Computed values

Crystal	Space group	Method	Bandgap (r2SCAN, SOC included) [eV]
BiInO4	P2/c	r²SCAN + SOC	0.26
Cd₂Fr₂Te₂S	C2/m	r²SCAN + SOC	1.80
Pb₆Se₅S	C2/m	r²SCAN + SOC	0.06
C₁₄H₁₅Br₂NO	P1̄	r²SCAN + SOC	3.87
Cs₂B₁₂Br₁₂	R3̄	r²SCAN + SOC	3.17
PbSrGeS₄	P2₁/m	r²SCAN + SOC	1.85
Ba₂AgLiBr₆	P2₁/c	r²SCAN + SOC	3.76
Cu₂NaPSe₄	I4̄2m	r²SCAN + SOC	1.14
AcIF₂	P3̄m1	r²SCAN + SOC	4.54
LuTiO3I	C2/m	r²SCAN + SOC	1.83
Na₄SeO₅	I4	r²SCAN + SOC	2.08
orthorhombic lithium titanyl phosphate	-	r²SCAN + SOC	3.66